First-principles data

| Formula | Symmetry | Case | Functional | Remark | Result |
|---|---|---|---|---|---|
| Zr4InAlN2 | P-6m2 | - | PBEsol | - | electronic DOS in a window of about ±0.2 eV centered on the Fermi energy 0.379 states/eV per atom |
| Pt2IrPd3Ge3 | Pm, monoclinic | - | PBEsol+SOC | - | electronic DOS in a window of about ±0.2 eV centered on the Fermi energy 0.316 states/eV per atom |
| TiZrN2 | R-3m, rhombohedral | - | r2SCAN | - | electronic DOS in a window of about ±0.2 eV centered on the Fermi energy 0.390 states/eV per atom |
| Ti2Ru3Al3 | P-4m2 | -1.6% biaxial strain in the (100) plane | PBE | - | electronic DOS in a window of about ±0.2 eV centered on the Fermi energy 0.537 states/eV per atom; E(ε) − E(0) 3.395 meV atom⁻¹; average in-plane normal stress (+ tensile, − compressive) -2.339 GPa |
| Ga2FeHf6 | P-62m, hexagonal | - | PBEsol | - | electronic DOS in a window of about ±0.2 eV centered on the Fermi energy 1.058 states/eV per atom |
| MnP-type PdSi | - | +1.5% isotropic strain within the (001) plane | PW91 | - | electronic DOS in a window of about ±0.2 eV centered on the Fermi energy 0.246 states/eV per atom |
| Nb3TaN4 | Pmm2, orthorhombic | -1.5% biaxial strain in (001), no Poisson relaxation | PBEsol | - | electronic DOS in a window of about ±0.2 eV centered on the Fermi energy 0.189 states/eV per atom; E(ε) − E(0) 12.97 meV atom⁻¹; average in-plane normal stress (+ tensile, − compressive) -13.50 GPa |
| L12 Sn3La | - | - | r2SCAN | doubtful | electronic DOS in a window of about ±0.2 eV centered on the Fermi energy 0.559 states/eV per atom; mean carrier speed at the Fermi energy 6.609 10⁵ m/s |